{"formula": "C14H8AuFeN7", "sg": "C2/m", "xc": "r²SCAN+rVV10", "mean Fe Bader volume [Å^3]": 8.2, "mean Au Bader volume [Å^3]": 31.8, "mean C Bader volume [Å^3]": 10.3, "mean N Bader volume [Å^3]": 14.1, "mean H Bader volume [Å^3]": 6.5}
{"formula": "Zr6Cu16Al7", "sg": "Fm-3m", "xc": "r²SCAN", "mean Zr Bader volume [Å^3]": 16.1, "mean Cu Bader volume [Å^3]": 16.5, "mean Al Bader volume [Å^3]": 8.3}
{"formula": "MgBi", "sg": "P212121", "xc": "r²SCAN+rVV10", "mean Mg Bader volume [Å^3]": 8.6, "mean Bi Bader volume [Å^3]": 50.8}
{"formula": "Eu2Pb", "sg": "Pnma", "xc": "r²SCAN", "mean Eu Bader volume [Å^3]": 25.5, "mean Pb Bader volume [Å^3]": 51.3}
{"formula": "Rh2Pt6Cu", "sg": "C2/m", "xc": "r²SCAN", "mean Rh Bader volume [Å^3]": 13.6, "mean Pt Bader volume [Å^3]": 15.7, "mean Cu Bader volume [Å^3]": 10.2}
{"formula": "CaPd2As2", "sg": "I4/mmm", "xc": "r²SCAN", "mean Ca Bader volume [Å^3]": 14.1, "mean Pd Bader volume [Å^3]": 19.4, "mean As Bader volume [Å^3]": 20.9}
{"formula": "NiIrGaAl", "sg": "P4mm", "xc": "r²SCAN", "mean Ni Bader volume [Å^3]": 14.3, "mean Ir Bader volume [Å^3]": 20.8, "mean Ga Bader volume [Å^3]": 11.1, "mean Al Bader volume [Å^3]": 4.9}
{"formula": "K2Na3InO4", "sg": "Pnnm", "xc": "r²SCAN", "mean K Bader volume [Å^3]": 20.5, "mean Na Bader volume [Å^3]": 8.8, "mean In Bader volume [Å^3]": 16.2, "mean O Bader volume [Å^3]": 20.3}
{"formula": "CaMg2Au8", "sg": "C2/m", "xc": "r²SCAN", "mean Ca Bader volume [Å^3]": 11.7, "mean Mg Bader volume [Å^3]": 5.6, "mean Au Bader volume [Å^3]": 22.1}
{"formula": "Ti6MnRh5", "sg": "Cmmm", "xc": "r²SCAN", "mean Ti Bader volume [Å^3]": 9.6, "mean Mn Bader volume [Å^3]": 15.7, "mean Rh Bader volume [Å^3]": 20.0}
{"formula": "PdPt3Au", "sg": "C2/m", "xc": "r²SCAN", "mean Pd Bader volume [Å^3]": 14.2, "mean Pt Bader volume [Å^3]": 16.1, "mean Au Bader volume [Å^3]": 16.2}
{"formula": "RhCu2Sn4", "sg": "R-3m", "xc": "r²SCAN", "mean Rh Bader volume [Å^3]": 19.9, "mean Cu Bader volume [Å^3]": 15.0, "mean Sn Bader volume [Å^3]": 22.6}